DFT results

ZnO, Rh atom occupying a Zn lattice site (Rh_Zn), charge +2, spin 1/2, about Cs symmetry, nucleus: Zn with 4 O at 1.94 to 2.06 Å, 3.42 Å from the atom with the most spin, mean of 2 alike; r2SCAN on HSE06 geometries (remark: the isotropic part lacks core polarization); isotropic hyperfine coupling constant of ⁶⁷Zn: 3.88 MHz; ⁶⁷Zn anisotropic hyperfine constant b (A∥ = a + 2b): 0.93 MHz